Computed values

NO on bare low-quartz SiO<sub>2</sub>(0001) with siloxane bridges, coverage 0.70 per nm², intact
functional: ωB97M-V//r2SCAN+rVV10
remark: not checked against measurements
adsorption energy (negative if bound): -0.14 eV